r2SCAN meta-GGA predicts that NiIr2 in P-3m1 has an elastic stiffness C11 of 610 GPa, an elastic stiffness C12 of 206 GPa, an elastic stiffness C13 of 159 GPa, an elastic stiffness C33 of 548 GPa, an elastic stiffness C44 of 156 GPa and an elastic stiffness C14 of -39.8 GPa.

r2SCAN+rVV10 predicts that Ba2PdCu in R3m has a bulk modulus B of 20 GPa.

r2SCAN+rVV10 predicts that K2Pd3Se4 in Fddd has an electron occupation of the 3p subshell per potassium atom of 6.0, a K 3p-band center vs. VBM (occupied states) of -14.29 eV, an electron occupation of the 4d subshell per palladium atom of 9.0, a Pd 4d-band center vs. VBM (occupied states) of -2.69 eV, an electron occupation of the 4p subshell per selenium atom of 4.6 and a Se 4p-band center vs. VBM (occupied states) of -2.97 eV.

r2SCAN meta-GGA predicts that Ca2IrSn2 in C2/m has a mean imaginary dielectric constant ε₂ due to interband transitions at wavelengths of 800 to 2500 nm of 20.

r2SCAN+U gives CuSnTeO6 in C2/c an electron occupation of the 5s subshell per tellurium atom of 0.7, a Te 5s-band center vs. VBM (occupied states) of -9.65 eV, an electron occupation of the 5p subshell per tellurium atom of 1.2, a Te 5p-band center vs. VBM (occupied states) of -5.42 eV, an electron occupation of the 2p subshell per oxygen atom of 5.0 and an O 2p-band center vs. VBM (occupied states) of -2.67 eV.

r2SCAN+rVV10 gives Fr2BrCl7 in I4/mmm a Fr-site Vzz of 0.84 ×10²¹ V/m², a Fr quadrupolar asymmetry parameter ηQ of 0.00, a Br-site Vzz of -108 ×10²¹ V/m², a Br quadrupolar asymmetry parameter ηQ of 0.00, an abs(CQ) for Br of 803 MHz and a position of the highest-frequency peak in the bromine NQR spectrum of 401 MHz.

r2SCAN+rVV10 gives K2HgIn2I6 in P-1 an atomic volume of 45.0 Å3/atom.

r2SCAN+rVV10 gives CsDyCdSe3 in Cmcm a me*[100] of 0.28 m_0, a c-axis electron effective mass of 1.1 m_0 and an electron effective mass along b of 1.2 m_0.

r2SCAN meta-GGA gives Y2ScRh5Si2 in P4/mbm an imaginary part of the interband dielectric function at 0.5 eV of 79, an imaginary part of the interband dielectric function at 0.75 eV of 44, an imaginary part of the interband dielectric function at 1 eV of 27, an imaginary part of the interband dielectric function at 1.25 eV of 19, an imaginary part of the interband dielectric function at 1.5 eV of 16 and an imaginary part of the interband dielectric function at 2 eV of 11.

r2SCAN meta-GGA predicts that NbV6Mo3 in P21/m has a Nb-site Vzz of 2.34 ×10²¹ V/m², a Nb quadrupolar asymmetry parameter ηQ of 0.81, an abs(CQ) for Nb of 18.1 MHz and a position of the highest-frequency peak in the niobium NQR spectrum of 2.85 MHz.

r2SCAN meta-GGA predicts that Mg12PtIn3 in P4/mmm has a bare intraband plasma frequency ħω_p of 6.54 eV, a lowest principal unscreened plasma frequency of 5.95 eV, a lowest plasmon energy of 11.94 eV, a localized surface plasmon resonance quality factor −ε1/ε2 at 633 nm of 1.9, an αs (opaque sample) of 17 % and a daylight transmittance of a 10 nm film of 23 %.

r2SCAN meta-GGA gives CuAg2 in I4/mmm a plasma frequency ωp of 8.37 eV, a root-mean-square Fermi velocity of 12.4 ×10⁵ m/s, a ρ0λ product of 8.94 ×10⁻¹⁶ Ω m², a lowest Drude plasma frequency of 8.29 eV, a max. plasma freq. of 8.41 eV and a ρλ product along the best axis of 8.57 ×10⁻¹⁶ Ω m².